PtAl, (110)-oriented film, approximately 9 Å thick
functional: LDA
work function: 4.94 eV

La6CSb2, (111)-oriented film, about 12 Å thick, orientation given in the ordered crystal's axes, with gadolinium in place of the outermost lanthanum
functional: r²SCAN
work function: 3.43 eV

La4PdNi(101) (P4/mcc), slab thickness = 7.1 Å
functional: GGA-PBEsol
work function: 2.92 eV

CaMgAuIn, (110) film, about 12 Å thick (on the ordered crystal's own axes), with Zn for the outermost In
functional: HSE
work function: 3.72 eV

CoPt2Ni2Si4(11-20) (P3m1), slab thickness = 7.8 Å
functional: GGA-PBEsol
work function: 5.04 eV

Mn2Ni4Zn3 (C2/m), (110) surface, 9.9 Å film
functional: HSEsol
work function: 4.15 eV

SrRh2Sn2(101) (I4/mmm), slab thickness = 4.1 Å
functional: HSE
work function: 4.41 eV

Ca2BeN2 (I4/mmm), (100) surface, 7.0 Å film
functional: r²SCAN+rVV10
work function: 2.72 eV

Y8FeGa2(110) (C2/m), slab thickness = 9.5 Å
functional: HSEsol
work function: 3.15 eV

Ag2Zn3Ga2 (C2/m), (100) surface, 17.3 Å film
functional: TM
work function: 4.31 eV

Cu2SnBr6, neutral Sn-on-Cu antisite in a sheet, 36 atoms/cell
functional: LDA
remark: doubtful
work function: 5.74 eV

Sc6IrSb2(10-10) (P-62m), slab thickness = 13.2 Å
functional: r²SCAN
work function: 3.24 eV